{"compound": "SiO2(101) (α-cristobalite, 4.9 single silanols/nm²)", "system": "band of the symmetric C-H stretch of CH3 bonded to Si (3 modes per cell) at the reacting site before the step O-SiMe3* + AlMe3 → O-AlMe2* + SiMe4 (earlier: SiMe3(NMe2) binds at O-H and loses NMe2 as HNMe2), 1.6 nm² cell", "method": "r²SCAN+rVV10", "average length of the stretching bonds [Å]": 1.095, "longitudinal Cartesian force constant between the bonded atoms [eV/Å²]": 30.0}
{"compound": "Si vacancy near the interface of pseudomorphic Ge on Si(001)", "system": "2.1 Å into the Si from interface 1, at a site bonded to 4 Si, Fermi level at the VBM of Ge, against Si", "method": "HISS", "remark": "one site in one model; the defect moves or rebonds away from this site; not checked against measurements", "E_form(q = -1) [eV]": 3.99}
{"compound": "O3 adsorbed at the bare (100) facet of TiC", "system": "coverage 0.82 per nm², reacted: split into 3 × O (on C and Ti), 2 O-O bonds opened", "method": "rev-vdW-DF2", "remark": "the same calculation in r2SCAN+rVV10 missed its lab check; other products may be lower", "reactive adsorption energy relative to the gas-phase molecule (negative = exothermic) [eV]": -9.04}
{"compound": "non-crystalline In-Ga oxide of metal composition In:Ga = 1:1", "system": "O atom (bonded to 2 In and 2 Ga at 1.87 to 2.47 Å), defect-free, quenched sample 8", "method": "r2SCAN", "remark": "such values missed their lab check; a learned potential made the glass", "¹⁷O NMR quadrupolar coupling parameter C_Q [MHz]": -3.43, "asymmetry parameter of the nuclear quadrupole interaction": 0.71}
{"compound": "Ga at the coincidence boundary between Mo (001) and TiN (001)", "system": "substituting for Mo 1.6 Å from the interface plane, one solute atom per 0.79 nm², matched at 8:9 surface cells, rotated by 45°, TiN strained by -0.7% and -0.7%", "method": "r2SCAN", "remark": "not checked against measurements; an idealized interface, with no sites tried inside the TiN", "ΔE_seg (bulk Mo substitutional reference, negative = exothermic segregation) [eV]": -0.76}
{"compound": "Sr:Hf0.25Zr0.75O2 in the antipolar Pbca phase, 6.25 cation% Sr, with compensating V_O on 3.12% of O sites", "system": "stress-free, one quasi-random Zr23Hf7Sr2O62 cell", "method": "PBEsol", "remark": "not checked against measurements", "short lattice constant of the pseudocubic cell [Å]": 5.018, "intermediate pseudocubic lattice parameter [Å]": 5.117, "longest pseudocubic lattice parameter [Å]": 5.268}
{"compound": "hydroxylated hexagonal La2O3(0001) surface at a coverage of 10.0 OH nm⁻²", "system": "Cl atom (in Cl5Si2; bonded to Si) of the adsorbed product of the step O-H* + Si2Cl6 → O-Si(SiCl3)Cl2* + HCl (SiCl3 = trichlorosilyl), coverage 0.83 per nm²", "method": "r²SCAN on r²SCAN+rVV10 geometries", "remark": "one of several forms of this termination; the surface is metastable, as it has a lower form; the product may have lower forms", "initial-state Bader charge of Cl (no core hole) [e]": -0.74}
{"compound": "interstitial hydrogen near the interface between amorphous ZrO2 and the underlying amorphous Al2O3", "system": "0.3 Å into the amorphous Al2O3 from interface 2, bonded to 1 O at charge +1, bonded to 2 Zr at charge -1", "method": "TASK", "remark": "one site in one model; a metastable level in HSE06; the H stays a proton, with its electrons on the stack's own atoms; its depth differs with its charge; the same calculation in HSE06 missed its lab check", "Et − Ev (+1/0), a-ZrO2 [eV]": 4.52}
{"compound": "Si", "space_group": "#227", "system": "ordered Al-for-Si substitution (1 per 16 Si sites), neutral Si15Al cell of symmetry F-43m", "method": "r2SCAN", "remark": "good to about 1 Å³", "ΔV per Al atom vs. the undoped host [Å3]": 5.6}
{"compound": "Si vacancy near the interface of pseudomorphic Si0.5Ge0.5 on Si(001)", "system": "7.5 Å into the Si from interface 1, at a site bonded to 4 Si", "method": "HSE06", "remark": "one site in one model", "net spin magnetic moment in charge state -1 [Bohr magnetons]": 1, "closest Si–Si distance across the vacancy at charge -1 [Å]": 2.75, "Hirshfeld spin population of the most spin-polarized atom, Si, charge state -1 [Bohr magnetons]": 0.25}
{"compound": "theta-Al2O3", "system": "H_i-F_O associate, charge -1, spin 1/2, on the O site with 3 Al at a mean 1.83 Å, about C1 symmetry, nucleus: O with 3 Al at 1.76 to 1.79 Å, 1.76 Å from the atom with the most spin", "method": "r²SCAN on HSE06 geometries", "remark": "this charge is never the stable one", "e²qQ/h for ¹⁷O [MHz]": 2.77, "N↑ − N↓ in the atom's Voronoi cell [electrons]": 0.079}
{"compound": "C2H2 adsorbed on Si-terminated ZrSi2(021) (axes c < a < b)", "method": "rev-vdW-DF2", "remark": "this method missed its lab check on binding energies", "harmonic ΔG_ads at 200 °C, 10 Pa [eV]": -1.25, "harmonic ΔG_ads at 300 °C, 10 Pa [eV]": -0.99, "harmonic ΔG_ads at 400 °C, 10 Pa [eV]": -0.73}
{"compound": "amorphous oxide with a metal composition of In:Ga:Zn = 3:1:1", "system": "O atom (neighbours Zn at 1.84 Å (which has 4 O), Ga at 1.87 Å (4 O), In at 2.16 Å (6 O); 2.16 Å from the defect) at an O vacancy (charge +2; the missing O was bonded to 1 In, 1 Ga and 1 Zn; nearest metals In at 2.1 Å, Ga at 2.1 Å, Zn at 2.4 Å, In at 3.2 Å and Ga at 3.3 Å), 1 eV broadening, energy scale calibrated to ZnO's measured peak", "method": "LAK with a full core hole on r²SCAN geometries", "remark": "not checked against measurements; a learned potential made the glass", "cross section at the 1st of 3 maxima in the O K-edge NEXAFS spectrum [Mb]": 1.01, "O K-edge absorption cross section at the 2nd of 3 peaks [Mb]": 0.73, "O K-edge NEXAFS cross section at the 3rd of 3 maxima [Mb]": 0.56}
{"compound": "single H trapped at an O vacancy in amorphous In–Mg–O with an In:Mg cation ratio of 5:1", "system": "mean over sites", "method": "HSE06 (relaxed in HSE06)", "remark": "a learned potential made the glass; not checked against measurements; in r2SCAN it would probably ionise first at some sites", "minimum single-hop migration barrier of H among metal sites, q = +1 [eV]": 1.22}
{"compound": "diffusion of O toward the bulk at the Si/Ti-terminated Ti5Si3(0001) surface", "system": "the most weakly bound atom of an adsorbed layer of 4.2 O atoms/nm² (2 per cell), with the others left on the surface, from its most stable site up to 2.15 Å deep to that 2.15 to 4.3 Å deep", "method": "BEEF-vdW on rescaled rev-vdW-DF2 geometries", "remark": "not checked against measurements", "overall energy barrier without zero-point correction [eV]": 2.04}
{"compound": "a single Ru adatom at an A step (with a square microfacet), with Si in every third site of its edge, of Ru(0001)", "method": "PBEsol", "remark": "the same calculation in r2SCAN+rVV10 missed its lab check on metal adatoms; functionals disagree on its spin; the added element's arrangement is assumed", "adsorption energy of the adatom attached to the step from the lower terrace, free-atom reference (negative = bound) [eV]": -7.343}
{"compound": "non-crystalline In-Zn oxide of metal composition In:Zn = 1:1", "system": "O atom (bonded to 4 In; 3.95 Å from the defect) at an O vacancy (charge +2; the missing O was bonded to 2 In and 2 Zn; nearest metals Zn at 2.1 Å, Zn at 2.2 Å, In at 2.3 Å, In at 2.8 Å and In at 3.3 Å)", "method": "LAK on r²SCAN geometries", "remark": "such values missed their lab check; a learned potential made the glass", "¹⁷O NMR quadrupolar coupling parameter C_Q [MHz]": 2.35}
{"compound": "the reaction TiCpCl3* → Ti(cyclo[CCHCHCHCH])Cl3* + H* on Al-terminated γ-TiAl(110) precovered with 7.3 Cl per nm²", "system": "1.37 nm² cell", "method": "rev-vdW-DF2", "remark": "this method missed its lab check on clean surfaces' barriers; the surface itself rearranges; the layer rearranges into a lower form than its reference; counts from the reactant's rearranged layer; the top may be too high, as its layer is in a higher form than the reactant's; the search may have missed a lower arrangement of the layer; may include a further rebuilding of the surface; the layer is metastable", "ETS − EIS, with the adsorbed reactant as initial state [eV]": 1.30}
{"compound": "wurtzite-type GaN with magnesium substituted on 12.5% and molybdenum on 4.17% of the cation sites", "system": "stress-free, one quasi-random Ga40Mg6Mo2N48 cell", "method": "HSE06 on r²SCAN+rVV10 geometries", "remark": "this method missed its lab check", "calculated bandgap (counting any defect levels) [eV]": 1.89}
{"compound": "monoclinic HfO2", "space_group": "P21/c", "system": "La on Hf's site next to interstitial Li, charge +1, spin 1/2, about C1 symmetry, nucleus: La with 7 O at 2.23 to 2.47 Å, part of the defect, 4.44 Å from the atom with the most spin", "method": "DD-PBE0 on HSE06 geometries", "remark": "the isotropic part lacks core polarization", "¹³⁹La isotropic hyperfine coupling constant [MHz]": 63.9, "anisotropic ¹³⁹La hyperfine coupling constant b (A∥ = a + 2b) [MHz]": 21.0}
{"compound": "As vacancy in the interfacial region of pseudomorphic In0.5Ga0.5P on GaAs(001)", "system": "2.1 Å into the GaAs from interface 1, at a site bonded to 4 Ga", "method": "HSE06", "remark": "one site in one model; this method missed its lab check", "Fermi-contact term A_iso for Ga-69, atom of highest spin density, q = 0 [MHz]": 2123.3}
{"compound": "Ga2O3 in the amorphous phase", "system": "Ga atom (bonded to 4 O; 1.92 Å from the defect) at an O vacancy (charge +2; the missing O was bonded to 3 Ga; nearest metals Ga at 1.9 Å, Ga at 2.4 Å, Ga at 2.7 Å, Ga at 3.0 Å and Ga at 3.2 Å)", "method": "HSE06 on r²SCAN geometries", "remark": "such values missed their lab check; a learned potential made the glass", "⁷¹Ga C_Q [MHz]": -16.7}
{"compound": "antipolar orthorhombic Pbca Hf0.25Zr0.75O2 with a titanium cation fraction of 6.25%", "system": "stress-free, one quasi-random Zr23Hf7Ti2O64 cell", "method": "r2SCAN", "remark": "not checked against measurements", "total energy relative to the ferroelectric orthorhombic phase (Pca21) [meV per formula unit]": -6.6}
{"compound": "tetragonal (P42/nmc) HfO2:Al,H with Al at a cation-site fraction of 6.25% and H at an anion-site fraction of 3.12%", "system": "stress-free, one quasi-random Hf30Al2O62H2 cell", "method": "HSE06", "remark": "not checked against measurements; the tetragonal cell is distorted, and is tetragonal only on average; the cell is held, and may deform if free", "ε∞ (mean)": 4.36}